Relaxed structures from a DFT study of the reaction Ti(CH3)Cl3* → TiCl3* + CH3* on Al-terminated γ-TiAl(110) precovered with 6.6 C2H5 per nm²

They can include metastable forms and reference structures, such as a clean host or a free molecule. Learned potentials proposed many of the starting structures, and made any amorphous part.

A slab (Al48C18H45Ti36), relaxed in rev-vdW-DF2 with the first 48 atoms held:
147
Lattice="12.1905 0 0 -4.0635 11.2331 0 0 0 30" pbc="T T F"
Al 0 1.404 6
Al 4.064 1.404 6
Al 8.127 1.404 6
Al 0 4.212 6
Al 4.064 4.212 6
Al 8.127 4.212 6
Al 0 7.021 6
Al 4.064 7.021 6
Al 8.127 7.021 6
Al 0 9.829 6
Al 4.064 9.829 6
Al 8.127 9.829 6
Ti 2.032 0 7.404
Ti 6.095 0 7.404
Ti 10.159 0 7.404
Ti 2.032 2.808 7.404
Ti 6.095 2.808 7.404
Ti 10.159 2.808 7.404
Ti -2.032 5.617 7.404
Ti 2.032 5.617 7.404
Ti 6.095 5.617 7.404
Ti -2.032 8.425 7.404
Ti 2.032 8.425 7.404
Ti 6.095 8.425 7.404
Al 0 1.404 8.808
Al 4.064 1.404 8.808
Al 8.127 1.404 8.808
Al 0 4.212 8.808
Al 4.064 4.212 8.808
Al 8.127 4.212 8.808
Al 0 7.021 8.808
Al 4.064 7.021 8.808
Al 8.127 7.021 8.808
Al 0 9.829 8.808
Al 4.064 9.829 8.808
Al 8.127 9.829 8.808
Ti 2.032 0 10.212
Ti 6.095 0 10.212
Ti 10.159 0 10.212
Ti 2.032 2.808 10.212
Ti 6.095 2.808 10.212
Ti 10.159 2.808 10.212
Ti -2.032 5.617 10.212
Ti 2.032 5.617 10.212
Ti 6.095 5.617 10.212
Ti -2.032 8.425 10.212
Ti 2.032 8.425 10.212
Ti 6.095 8.425 10.212
Al 0.007 1.401 11.617
Al 0.026 4.194 11.616
Al 4.062 4.216 11.584
Al 0.003 7.041 11.593
Al 4.051 7.027 11.613
Al 8.14 6.969 11.587
Al 8.128 9.845 11.628
Al -0.003 9.868 11.581
Al 4.055 1.384 11.659
Al 8.117 1.434 11.7
Al 8.122 4.189 11.697
Al 4.073 9.822 11.696
Ti 2.068 2.778 12.942
Ti -1.947 5.604 12.948
Ti -2.01 8.419 12.905
Ti 10.164 0.055 12.97
Ti 1.981 5.69 13
Ti 6.164 8.306 12.982
Ti 1.944 0.02 13.127
Ti 6.074 0.023 13.083
Ti 5.987 2.796 13.109
Ti 10.236 2.81 13.122
Ti 6.056 5.576 13.06
Ti 1.928 8.456 13.054
Al 8.276 6.955 14.243
Al -0.138 9.849 14.229
Al 3.892 4.259 14.258
Al 4.026 7.059 14.283
Al 8.004 9.675 14.371
Al 4.702 9.779 14.528
Al 8.217 1.392 14.613
Al 0.043 4.163 14.63
Al -0.2 7.061 14.632
Al 3.961 1.392 14.684
H 6.632 5.097 14.899
H 2.512 8.906 14.866
H 2.476 10.763 14.935
C 5.841 4.273 15.039
C 1.814 9.825 14.962
H 6.437 3.308 15.086
Al 9.335 4.304 15.166
H 1.614 0.211 15.315
Al 10.905 1.701 15.334
C -3.225 10.756 15.756
H 2.025 3.626 15.98
H 1.664 5.327 16.126
H 0.144 0.225 16.243
C 1.242 4.321 16.319
H -1.824 9.226 16.404
C 1.381 9.73 16.443
H 6.576 1.157 16.54
C 5.32 4.537 16.491
C 7.677 1.147 16.586
H 4.223 4.675 16.566
H -0.845 5.738 16.617
C -0.741 6.838 16.604
H -1.782 7.207 16.605
H 0.301 9.553 16.57
H 2.443 1.416 16.715
C 3.52 1.664 16.697
H 3.528 2.761 16.755
H 8.106 5.74 16.829
C -2.569 9.903 16.844
H 3.868 10.203 16.832
H 5.757 5.47 16.876
H 1.885 8.885 16.937
C 8.536 4.729 16.98
H 1.61 10.651 16.982
H 7.943 2.057 17.149
H 7.664 4.062 17.055
H 5.578 3.712 17.17
C 10.908 1.826 17.332
H -3.311 9.27 17.358
C 4.103 11.153 17.355
H -0.919 2.854 17.47
H 5.192 11.153 17.488
H 9.833 1.888 17.552
H -2.07 10.516 17.611
C 1.036 4.125 17.822
H 1.047 7.058 17.87
C -0.036 7.26 17.894
C 4.15 1.16 18.001
H 4.036 0.077 18.143
H 5.225 1.391 18.073
H 1.073 3.062 18.093
H -0.17 8.329 18.111
H 0.091 4.535 18.205
H 0.49 0.953 18.288
C 9.248 4.722 18.339
H 10.129 5.376 18.348
H 7.225 11.098 18.26
C 11.584 0.921 18.364
H 1.844 4.622 18.388
H 3.646 11.061 18.358
H 9.579 3.716 18.629
H -0.437 6.72 18.769
H 3.666 1.642 18.87
H 8.57 5.081 19.131
H 11.324 1.23 19.391
